DFT results

SnHf$_2$S$_3$Se$_3$ [P3m1, #156] / rVV10 / lattice parameter a 3.755 Å / lattice constant c 18.06 Å / crystal density 6.090 g/cm^3 / mean distance to the closest neighbouring atom 2.648 Å
Rh5Pb3 [Cmmm] / HSE / calculated electronic band gap 0.00 eV
C$_2$N$_2$ [Pbca, #61], P = 2 GPa / r2SCAN+D3(BJ) / softest optical mode frequency at q = 0 (negative if unstable) 68.17 1/cm
GaAuNi$_2$ [Fm-3m, #225] / GGA-PBEsol (remark: without LO-TO splitting) / maximum zone-center phonon frequency (no LO-TO splitting) 216 1/cm
inverse Heusler CoFe$_2$Si, (001) in-plane biaxial strain of +0.75% / PET-OMat-S (machine-learned potential) (remark: without LO-TO splitting) / maximum zone-center phonon frequency (no LO-TO splitting) 317 1/cm
PbMgSe$_2$ [P-3m1, #164] / GGA-PBEsol (remark: without LO-TO splitting) / maximum zone-center phonon frequency (no LO-TO splitting) 246 1/cm
CuHfGe [P6$_3$mc, #186], in the unit cell of HfCuSn / r²SCAN / softest optical mode frequency at q = 0 (negative if unstable) 79.43 1/cm
BaCaPd [P21/m] / HSE / calculated electronic band gap 0.00 eV
AlGaB$_2$N$_4$ [Pm, #6] / GGA-PBEsol / mean long-wavelength refractive index 2.268
LaRu2Zn3 [P6/mmm] / r2SCAN+SOC / DOS near E$_F$ (about ±0.2 eV) 0.747 states/eV per atom
AlRbSi [P-6m2, #187], in the unit cell of CsAlSi / optB88-vdW / softest optical mode frequency at q = 0 (negative if unstable) 66.28 1/cm
V$_2$Zr$_4$C$_3$ [P31m, #157] / optB88-vdW / DOS near E$_F$ (about ±0.2 eV) 1.010 states/eV per atom
Zn$_2$HgCd$_2$S$_5$ [R3m, #160] / MACE-MPA-0 (machine-learned potential) / Hill-averaged shear modulus G$_H$ 19.10 GPa / Young's modulus E in the Hill approximation 51.31 GPa / elastic stiffness c11 79.25 GPa / elastic stiffness c12 42.88 GPa / elastic stiffness c13 35.62 GPa / elastic stiffness c33 105.5 GPa
AlAg$_4$ [Immm, #71] / GGA-PBEsol / V/N 16.3 Å3/atom
Sc$_2$MgGeO$_6$ [P-3m1, #164], (0001) in-plane biaxial strain of +0.8% / GAM / V/N 12.8 Å3/atom
Sn$_2$GeSi$_9$ [P3m1, #156] / GFN1-xTB (tight binding) (remark: without LO-TO splitting) / maximum zone-center phonon frequency (no LO-TO splitting) 454 1/cm